Formula & Symmetry & Method & Result \\
\hline
ScAl2N3 & Immm & DFT-r2SCAN & ρ$_{calc}$ 4.149 g/cc; mean nearest-neighbour (NN) spacing 2.040 Å; lattice parameter along the a axis 2.955 Å; unit-cell parameter b 4.300 Å; cell length c 8.878 Å; average nearest-neighbor distance at the 6-coordinate Al site 2.084 Å \\
Ag$_{2}$InBiCl$_{6}$ & R3 & DFT-r2SCAN & hole effective mass (harmonic mean over directions) 1.368 m_e \\